{"compound": "PtSSe", "space_group": "#11", "system": "two-dimensional crystal, 3 layers", "method": "rev-vdW-DF2", "IP [eV]": 5.1}
{"compound": "c-BAs", "system": "(1 1 0) surface plane, 15.2 Å film", "method": "HSE06@PBE", "IP [eV]": 5.4}
{"compound": "Ge2Sb2Te5", "space_group": "#8", "system": "(0 1 0) surface plane, 6.0 Å film", "method": "DFT (PBEsol)", "IP [eV]": 4.4}
{"compound": "InGaSTe", "system": "sheet", "method": "DFT (PBE)", "remark": "doubtful", "IP [eV]": 4.5}
{"compound": "cubic Li2S", "system": "(1 1 1) surface plane, 9.9 Å film", "method": "revPBE+D3(BJ)", "IP [eV]": 4.7}
{"compound": "PbSnTe2", "space_group": "#166", "system": "(11-20) surface plane, 9.0 Å film", "method": "hybrid DFT (HSE06)", "IP [eV]": 4.8}
{"compound": "2H-GeC", "system": "(10-10) surface plane, 14.1 Å film, hydrogen-capped", "method": "PBE+D3(BJ)", "IP [eV]": 4.4}
{"compound": "ordered SrZr0.5Ti0.5O3", "space_group": "#87", "system": "(1 0 0) surface plane, 5.6 Å film", "method": "DFT (PBEsol)", "IP [eV]": 5.4}